revPBE predicts that LuZrPtAu3 (Cm, no. 8) (external pressure of 16 GPa) has a DOS at EF of 0.339 states/eV per atom.

PBE+D3(BJ) gives CdCl2 (R-3m, no. 166) (biaxial ε∥ = +4.5%, (0001) plane) a static εr of 8.

DFT-PBEsol predicts that Cu3Co (Fm-3m) (on the lattice of Cu3Al) has a magnetization M of 0.4 Bohr magnetons per atom.

DFT-r2SCAN gives BaCa3 (Fm-3m, no. 225) (remark: doubtful) a density of states within about 0.2 eV of the Fermi energy of 1.412 states/eV per atom and a Fermi velocity averaged over the Fermi surface of 2.419 10⁵ m/s.

WC predicts that a sheet of MoReS4 has a density of states within about 0.2 eV of the Fermi energy of 0.553 states/eV per atom.

DFT-PBE gives Sc6GaN7 (C2/m, no. 12) (remark: doubtful: it includes the strain energy of another functional's geometry) an E_form of -1.8 eV atom⁻¹.

PET-MAD-S 1.6 (machine-learned potential) gives ZrTaSiGe (Pm, no. 6) (remark: without LO-TO splitting) a highest Γ-point phonon frequency of 367 cm-1.

MACE-MPA-0 (machine-learned potential) gives Pb2ZrTiO6 (Pmm2, no. 25) (remark: doubtful: the cell is unstable against strain in DFT) a Hill shear modulus of 24.03 GPa, an E_VRH of 64.04 GPa, a ν (Hill average) of 0.332, a longitudinal sound speed in the polycrystalline material of 3.614 km/s, a transverse elastic wave velocity in the polycrystal of 1.812 km/s and a Debye temperature from elastic constants of 246.8 K. Experimentally, PbZr0.5Ti0.5O3 (alloy) has a shear modulus of 30 GPa (ceramic, sample possibly porous).

DFT-PBEsol predicts that W7Co (C2/m, no. 12) (at the lattice parameters of W7Mo) has a density of states within about 0.2 eV of the Fermi energy of 0.696 states/eV per atom, a spin polarisation in the vicinity of the Fermi level of -16.47 % and a largest on-site spin moment of 1.515 Bohr magnetons.

PBE+D3(BJ) gives SiO2 (C2/c, no. 15) (remark: doubtful) a hole effective mass (harmonic mean over directions) of 2.580 m₀.

AM05 gives WGeO4 (Cmmm) a density of states within about 0.2 eV of the Fermi energy of 0.289 states/eV per atom.

HSEsol predicts that Hf3TiO8 (P4/mmm, no. 123) has a calculated Eg^dir of 2.897 eV.

DFT-PBEsol gives Sc2GaAlO6 (Cm, no. 8) a unit-cell parameter a of 11.69 angstrom, a b of 3.114 angstrom, a c lattice constant of 5.819 angstrom, a density of 4.444 g/cm3, a mean nearest-neighbor separation of 1.909 angstrom and a cell angle beta (conventional cell) of 94.66 deg.

DFT-PBEsol predicts that CO2 (P4_2/mnm, no. 136) (external pressure of 4 GPa) has a calculated VBM–CBM gap of 0.9 eV.

SevenNet-l3i5 (machine-learned potential) predicts that HfMo2N3 (P-6m2, no. 187) (remark: without LO-TO splitting) has a highest Γ-point phonon frequency of 576 cm-1.

DFT-PBEsol gives A15 Mo3Ga (Pm-3n) a density of 10.02 g/cm3, a mean nearest-neighbor separation of 2.528 angstrom, a unit-cell parameter a of 4.911 angstrom and an average distance from the Mo site to its 14 nearest neighbors of 2.854 angstrom. In experiments on it, a = 4.943 Å (β-W type).